According to DFT-r2SCAN, Ba3MgO [Pm-3m] has a bulk modulus of 28 GPa.
At the rev-vdW-DF2 level, PdNi7GeSi7 [Pm] shows a density of states within about 0.4 eV of the Fermi level of 0.295 states/eV per atom.
According to r2SCAN+D3(BJ), Mo4S7Se [P3m1] has a lattice constant a of 3.185 Å and a lattice constant c of 24.81 Å.
According to revTPSS, Zr substituting for Cr (Zr(Cr)) (12-fold site) in Cr23C6 [Fm-3m] (1/23 substitution) (remark: doubtful: it includes the strain energy of another functional's geometry) has a substitution energy of 0.7 eV.
According to DFT-PBEsol, Sr2Ir4InSb3 [C222] has a density of states within about 0.4 eV of the Fermi level of 0.552 states/eV per atom.
At the DFT-HSE06 level, YRhF6 [R-3] (remark: doubtful: it relaxed to a cell whose proportions differ from the given one's by over 8%) shows a calculated widest gap near the Fermi level of 4.431 eV and a calculated gap between filled and empty levels of 4.431 eV.
At the DFT-r2SCAN level, HfMoO4 [Cmmm] shows a spin polarisation near the Fermi level of 99.99 % and a largest spin moment on one atom of 1.342 μB.
According to DFT-r2SCAN, V2Fe3Al [P4/mmm] has a bulk modulus of 197 GPa.
According to rev-vdW-DF2, Mo2VReTe8 [Imm2] has a hole mass (harmonic mean over directions) of 2.015 m_e.
At the DFT-r2SCAN level, A15 W shows a density of states within about 0.4 eV of the Fermi level of 0.357 states/eV per atom.
At the DFT-PBEsol level, a (001) slab of oP10-CrB4 (4.2 Å thin film) shows a density of states within about 0.2 eV of the Fermi level of 0.489 states/eV per atom, a spin polarisation near the Fermi level of -1.96 % and a largest spin moment on one atom of 0.779 μB.
According to DFT-PBEsol, a (001) slab of ordered CaIrGa0.5Al0.5 [C2/c] (6.2 Å thin film) has a density of states within about 0.2 eV of the Fermi level of 0.507 states/eV per atom.
At the mBEEF level, a (100) slab of Ta4Ru [I4/m] (7.2 Å thin film) shows a density of states within about 0.2 eV of the Fermi level of 0.807 states/eV per atom.
According to BEEF-vdW, Cu substituting for Ni (Cu(Ni)) (site 3 of 3) in CoPt2Ni [Cm] (1/12 substitution) (remark: doubtful: it includes the strain energy of another functional's geometry) has a substitution energy of 0.0 eV.
At the DFT-r2SCAN level, Rb6Li2Ag4BiSb3 [Cm] shows an energy of formation of -0.4 eV/atom.
At the vdW-DF3-opt1 level, Y3PtAu2In3 [P-62m] shows a density of states within about 0.2 eV of the Fermi level of 0.486 states/eV per atom.
At the DFT-PBEsol level, a (010) slab of InAuNiSn [C2/m] (8.3 Å thin film) shows a surface energy of 1.1 J/m2.
According to DFT-r2SCAN, the (110) surface of NiCu2Zn3 [P4/mmm] (3.7 Å film) has a work function of 4.4 eV.
According to N12-SX, K2TiO3 [Cmcm] has a calculated widest gap near the Fermi level of 5.279 eV and a calculated gap between filled and empty levels of 5.279 eV.
According to r2SCAN+D3(BJ), Ir substituting for Sn in SnS2 [I41/amd] (1 in 8) has a net spin moment of the cell of 0.999 μB and a largest spin moment on one atom of 0.351 μB.
According to DFT-PBEsol, CsKTe3 [Cmc21] (remark: doubtful) has a hole mass (harmonic mean over directions) of 0.543 m_e.
At the HSE06+D3 level, P2S3 [P21/c] shows a calculated band gap of 3.3 eV.
At the MACE-MPA-0 (machine-learned potential) level, Zn substituting for Ga in CrPt6Ga [P4/mmm] (1 in 4) shows a substitution energy of 0.3 eV.
According to vdW-DF3-opt1, Au substituting for Cu in chalcopyrite CuInSe2 [I-42d] (1 in 8) (remark: doubtful: it includes the strain energy of another functional's geometry) has a substitution energy of 0.7 eV.
According to DFT-r2SCAN, a neutral vacancy on the N sublattice (V(N)) (next to 3 In, 2 Sc and 1 Y) in YSc4In3N8 [P2/m] (32-atom supercell, referenced to the pure elements) has a defect formation energy of 2.9 eV.
According to DFT-PBEsol, ordered Y3Mg1.5Zn0.5Ga [Cm] has an energy of formation of -0.3 eV/atom.
According to DFT-r2SCAN, Hf substituting for Zr in ZrTi2AgN [P4/mmm] (12.5% Hf) has a density of states within about 0.4 eV of the Fermi level of 0.735 states/eV per atom.
According to DFT-r2SCAN, MnSn4Te2Se3 [Cm] has an energy of formation of -0.4 eV/atom.
According to r2SCAN+D3(BJ), Te substituting for Se (Te(Se)) (6-fold site) in rhombohedral Bi2Se3 [R-3m] (1/21 substitution) has a lattice constant a of 4.156 Å, a lattice constant c of 29.36 Å, a mean distance from the doped site to its 6 nearest neighbours of 3.169 Å and a change in volume per atom of 0.884 %.
According to BLYP, a (110) slab of Si2C [P2/m] (7.7 Å thin film) has a work function of 4.0 eV.
According to DFT-r2SCAN, a (010) slab of Sc3CoCu2 [Cmmm] (6.7 Å thin film) has a work function of 3.7 eV.
At the rVV10 level, Mo3S4Te2 [Cm] shows a volume of 21 Å³/atom.